Computed values

Compound  Case  Theory  Remark  Result
oxidation of the Si–Si bond in the silicon cluster model SiH₂F–SiH₃ by aqueous peracetic acid  3 further explicit waters, etchant at 1 mol/L, multistep oxidation  ωB97M-V/SMD//B3LYP-D4  this method missed its lab check; the change with temperature is unreliable  Gibbs energy barrier at 80 °C (largest rise from the reactants or any minimum reached first) 86.3 kJ/mol; log10 of the Eyring rate per bond in s⁻¹ (80 °C, 1 mol/L of etchant) 0.1
OH⁻ attack on a SiH(GeH₃)F-GeH₃ cluster representing SiGe with Si–Ge bond rupture in aqueous medium  3 further explicit waters, etchant at 1 mol/L, associative path  ωB97M-V/SMD//B3LYP-D4  this method missed its lab check; the change with temperature is unreliable; rough, as its top isn't a saddle; ωB97M-V's barriers for Ge and SiGe are far above those from measured etch rates  Gibbs energy barrier at 80 °C (largest rise from the reactants or any minimum reached first) 46.8 kJ/mol; log10 of the Eyring rate per bond in s⁻¹ (80 °C, 1 mol/L of etchant) 5.9
F⁻-mediated splitting of GeH₃-SnH₃ (GeSn model cluster) at its Ge–Sn bond under aqueous conditions  3 further explicit waters, etchant at 1 mol/L, direct path with no adduct  ωB97M-V/SMD//B3LYP-D4  this method missed its lab check; the change with temperature is unreliable  Gibbs energy barrier at 80 °C (largest rise from the reactants or any minimum reached first) 154.5 kJ/mol; log10 of the Eyring rate per bond in s⁻¹ (80 °C, 1 mol/L of etchant) -10.0
HF₂⁻ attack on a Ge(OH)₃-SiH₃ cluster representing SiGe with Ge–Si bond rupture in aqueous medium  3 further explicit waters, etchant at 1 mol/L, associative path  ωB97M-V/SMD//B3LYP-D4  this method missed its lab check; the change with temperature is unreliable; ωB97M-V's barriers for Ge and SiGe are far above those from measured etch rates  Gibbs energy barrier at 80 °C (largest rise from the reactants or any minimum reached first) 173.7 kJ/mol; log10 of the Eyring rate per bond in s⁻¹ (80 °C, 1 mol/L of etchant) -12.8
water-induced Ge–O bond scission in the SiGe-oxide model cluster GeF₃-OSiH₃ in aqueous media  3 further explicit waters, in pure water, associative path  ωB97M-V/SMD//B3LYP-D4  this method missed its lab check; the change with temperature is unreliable  Gibbs energy barrier at 80 °C (largest rise from the reactants or any minimum reached first) 48.1 kJ/mol; log10 of the Eyring rate per bond in s⁻¹ (80 °C, in pure water) 5.8; Gibbs energy barrier at 160 °C (largest rise from the reactants or any minimum reached first) 48.7 kJ/mol; log10 of the Eyring rate per bond in s⁻¹ (160 °C, in pure water) 7.1
the aqueous cleavage of the Si-N bond of Si(OH)3-NH2 (a cluster model of silicon nitride) by HF2⁻ with NH4⁺  3 further explicit waters, etchant at 1 mol/L, its parts already together, associative path  ωB97M-V/SMD//B3LYP-D4  this method missed its lab check; the change with temperature is unreliable; ωB97M-V's Si-N barriers are far below those from measured etch rates  Gibbs energy barrier at 80 °C (largest rise from the reactants or any minimum reached first) 31.4 kJ/mol; log10 of the Eyring rate per bond in s⁻¹ (80 °C, 1 mol/L of preassociated etchant) 8.2
aqueous Ga(OH)₂(H₂O)-PH₂ + HF reaction (Ga–P cleavage, GaP cluster model)  6 further explicit waters, etchant at 1 mol/L, a path on which the metal first binds the new group  ωB97M-V/SMD//B3LYP-D4  this method missed its lab check; the change with temperature is unreliable; the metal has fewer neighbors than in many solids, so may react far more easily than its film; the metal may hold too few waters; ωB97M-V's barriers on metals are below measured ones  Gibbs energy barrier at 80 °C (largest rise from the reactants or any minimum reached first) 72.4 kJ/mol; log10 of the Eyring rate per bond in s⁻¹ (80 °C, 1 mol/L of etchant) 2.2
oxidation of the Si–Si bond in the silicon cluster model SiH₂(OH)–SiH₂F by aqueous peracetic acid  3 further explicit waters, etchant at 1 mol/L, multistep oxidation  ωB97M-V/SMD//B3LYP-D4  this method missed its lab check; the change with temperature is unreliable  Gibbs energy barrier at 80 °C (largest rise from the reactants or any minimum reached first) 75.5 kJ/mol; log10 of the Eyring rate per bond in s⁻¹ (80 °C, 1 mol/L of etchant) 1.7